Computed values

Formula & Case & Method & Remark & Quadrupole coupling C_Q of ¹⁷O [MHz] & Field-gradient asymmetry η \\
\hline
glassy InGaZnO$_{4}$ & O atom (bonded to 2 In and 1 Ga; to 3 In and 1 Ga without the defect; 1.58 Å from the defect) at interstitial H (charge -1; as a hydroxyl; nearest metals Ga at 2.3 Å, Ga at 2.5 Å, Zn at 2.8 Å, In at 2.9 Å and In at 3.0 Å) & r2SCAN meta-GGA & such values missed their lab check; a learned potential made the glass; it may ionize in a larger cell; metals trap two of the electrons, and in HSE06 such forms are almost never as stable as charge +1; includes a lasting rearrangement of the glass; the sign means little, as η is near 1 & 3.29 & 0.93 \\